First-principles data

Q: What does r2SCAN+rVV10 give for a LaNbO4 (110) [C2/c]/RuAs2 (001) [Pnnm] stack?
A: The work of separation per unit area is 0.917 J m-2, the shortest interatomic distance across the interface is 2.10 angstrom and the dipole potential step across the interface is -1.63 eV.

Task: estimate the r2SCAN+rVV10 result for a BaTiO3 (11-20) [R3m]/CuInSe2 (110) [I-42d] stack.
Answer: work of separation per unit area 1.05 J m-2, shortest interatomic distance across the interface 2.25 angstrom and dipole potential step across the interface -1.31 eV

Task: estimate the r2SCAN+rVV10 result for a BaSnO3 (100) [Pm-3m]/LiF (100) [Fm-3m] stack.
Answer: work of separation per unit area 1.22 J m-2, shortest interatomic distance across the interface 2.15 angstrom and dipole potential step across the interface 0.298 eV

Q: What does r2SCAN+rVV10 give for C2/m Zn2V2O7(110) on I4/mmm Li2CN2(213), fit 3?
A: The work of separation per unit area is 0.806 J m-2, the shortest interatomic distance across the interface is 1.91 angstrom and the dipole potential step across the interface is 0.398 eV.

Q: What does r2SCAN+rVV10 give for Pm-3n Nb3Au(110) on R-3m NaInSe2(01-12) (remark: this method failed a lab check: work of separation)?
A: The work of separation per unit area is 2.57 J m-2.

Task: estimate the r2SCAN+rVV10 result for a Pt (111) [Fm-3m]/NbRh3 (111) [Pm-3m] stack.
Answer: work of separation per unit area 5.06 J m-2, shortest interatomic distance across the interface 2.74 angstrom and work function difference (Pt minus NbRh3) 0.828 eV

Task: estimate the r2SCAN+rVV10 result for an InSbS3 (001) [Pnma]/NaLuS2 (10-14) [R-3m] stack.
Answer: work of separation per unit area 0.335 J m-2, shortest interatomic distance across the interface 2.78 angstrom and dipole potential step across the interface 0.412 eV

Task: estimate the r2SCAN+rVV10 result for a MgO (100) [Fm-3m]/MgRh2O4 (100) [Fd-3m] stack.
Answer: work of separation per unit area 1.51 J m-2, shortest interatomic distance across the interface 2.01 angstrom and dipole potential step across the interface -0.804 eV

Q: What does r2SCAN+rVV10 give for Cd(0001) on Li2CO3(001) (zabuyelite structure) (remark: this method failed a lab check: a work of adhesion's change between two substrates)?
A: The interface separation energy is 0.330 J m-2, the effective work of adhesion min(W_sep, 2γ_metal) is 0.328 J m-2 and the contact angle θ is 107 degrees.

Task: estimate the r2SCAN+rVV10 result for a GeO2 (100) [P42/mnm]/Bi2Te2Se (0001) [R-3m] stack.
Answer: work of separation per unit area 0.242 J m-2, shortest interatomic distance across the interface 3.14 angstrom and dipole potential step across the interface 0.663 eV

Q: What does r2SCAN+rVV10 give for a ScAs (100) [Fm-3m]/W (110) [Im-3m] stack?
A: The work of separation per unit area is 2.79 J m-2, the shortest interatomic distance across the interface is 2.55 angstrom and the work function difference (ScAs minus W) is -0.608 eV.

Task: estimate the r2SCAN+rVV10 result for a Bi2Se3O10 (100) [C2/c]/ScTaO4 (110) [P2/c] stack.
Answer: work of separation per unit area 0.639 J m-2, shortest interatomic distance across the interface 1.78 angstrom and dipole potential step across the interface 0.468 eV

Q: What does r2SCAN+rVV10 give for Fm-3m Al(110) on Cmc21 HfGeTe4(010) (remark: this method failed a lab check: work of separation)?
A: The work of separation per unit area is 0.503 J m-2.

Task: estimate the r2SCAN+rVV10 result for a Ca4Bi2O (001) [I4/mmm]/Ar (100) [Fm-3m] stack.
Answer: work of separation per unit area 0.105 J m-2, shortest interatomic distance across the interface 3.13 angstrom and dipole potential step across the interface 0.512 eV

Q: What does r2SCAN+rVV10 give for Fm-3m Cu(100) on Fm-3m YSe(100)?
A: The work of separation per unit area is 1.64 J m-2, the shortest interatomic distance across the interface is 2.61 angstrom and the work function difference (Cu minus YSe) is 1.90 eV.

Q: What does r2SCAN+rVV10 give for Fm-3m Mg2Ge(110) on C2/m SrBi2O4(100)?
A: The work of separation per unit area is 1.06 J m-2, the shortest interatomic distance across the interface is 1.98 angstrom and the dipole potential step across the interface is 2.47 eV.

Q: What does r2SCAN+rVV10 give for P-4m2 AlInP2(100) [zincblende (110)] on R-3m LiRhO2(10-14)?
A: The work of separation per unit area is 2.21 J m-2, the shortest interatomic distance across the interface is 1.80 angstrom and the dipole potential step across the interface is 0.820 eV.

Task: estimate the r2SCAN+rVV10 result for Pnma Sb2Se3(100) on Fm-3m CaSe(100).
Answer: work of separation per unit area 0.264 J m-2, shortest interatomic distance across the interface 3.11 angstrom and dipole potential step across the interface 0.0947 eV

Task: estimate the r2SCAN+rVV10 result for an Ar (100) [Fm-3m]/GaAs (100) [F-43m] stack.
Answer: work of separation per unit area 0.117 J m-2, shortest interatomic distance across the interface 3.70 angstrom and dipole potential step across the interface -0.148 eV

Task: estimate the r2SCAN+rVV10 result for Pnnm Pd2B(010) on Cmce Ba5Sb4(201), fit 3 (remark: this method failed a lab check: work of separation).
Answer: work of separation per unit area 1.73 J m-2

Task: estimate the r2SCAN+rVV10 result for a CdS (10-10) [P63mc]/Ag2GeS3 (100) [Cmc21] stack, coincidence cell 2.
Answer: work of separation per unit area 0.373 J m-2, shortest interatomic distance across the interface 2.51 angstrom and dipole potential step across the interface 0.114 eV

Task: estimate the r2SCAN+rVV10 result for a BeTe (110) [F-43m]/SnO (001) [P4/nmm] stack.
Answer: work of separation per unit area 0.355 J m-2, shortest interatomic distance across the interface 2.53 angstrom and dipole potential step across the interface 0.774 eV

Q: What does r2SCAN+rVV10 give for a PbS (110) [Fm-3m]/PrScO3 (001) [Pnma] stack?
A: The work of separation per unit area is 1.07 J m-2, the shortest interatomic distance across the interface is 2.29 angstrom and the dipole potential step across the interface is 0.0642 eV.

Task: estimate the r2SCAN+rVV10 result for a Sn (100) [I41/amd]/Ti3B4 (001) [Immm] stack, coincidence cell 2.
Answer: work of separation per unit area 3.00 J m-2, shortest interatomic distance across the interface 2.78 angstrom and work function difference (Sn minus Ti3B4) 0.370 eV

Q: What does r2SCAN+rVV10 give for an Ag (111) [Fm-3m]/Cu2O (111) [Pn-3m] stack (remark: this method failed a lab check: work of separation)?
A: The work of separation per unit area is 1.75 J m-2.

Task: estimate the r2SCAN+rVV10 result for a Li3Sb (111) [Fm-3m]/GaAs (111)B [F-43m] stack, coincidence cell 2.
Answer: work of separation per unit area 1.14 J m-2, shortest interatomic distance across the interface 2.44 angstrom and dipole potential step across the interface -1.26 eV

Q: What does r2SCAN+rVV10 give for a RbGeI3 (110) [Pm-3m]/Ge (100) [Fd-3m] stack, coincidence cell 4?
A: The work of separation per unit area is 0.682 J m-2, the shortest interatomic distance across the interface is 2.62 angstrom and the dipole potential step across the interface is -0.0776 eV.

Task: estimate the r2SCAN+rVV10 result for a BaAu2O4 (100) [I41/a]/CdO (100) [Fm-3m] stack.
Answer: work of separation per unit area 1.11 J m-2 and shortest interatomic distance across the interface 2.03 angstrom

Q: What does r2SCAN+rVV10 give for P-31m Ta2N(10-10) on Fm-3m Cu(100), fit 3?
A: The work of separation per unit area is 3.67 J m-2, the shortest interatomic distance across the interface is 2.04 angstrom and the work function difference (Ta2N minus Cu) is -0.342 eV.

Task: estimate the r2SCAN+rVV10 result for CoAl (110) on top of TiN (001) (rock salt type).
Answer: interface separation energy 2.06 J m-2, effective work of adhesion min(W_sep, 2γ_metal) 2.06 J m-2, contact angle θ 103 degrees and interlayer distance at the interface 2.20 angstrom

Task: estimate the r2SCAN+rVV10 result for a Ba3P2O8 (0001) [R-3m]/Ga2O3 (01-12) [R-3c] stack.
Answer: work of separation per unit area 0.775 J m-2, shortest interatomic distance across the interface 1.92 angstrom and dipole potential step across the interface -2.39 eV

Q: What does r2SCAN+rVV10 give for a Si3Ge (110) [P-4m2] [diamond structure (100)]/Si (110) [Fd-3m] stack, coincidence cell 3?
A: The work of separation per unit area is 2.28 J m-2, the shortest interatomic distance across the interface is 2.39 angstrom and the dipole potential step across the interface is -0.505 eV.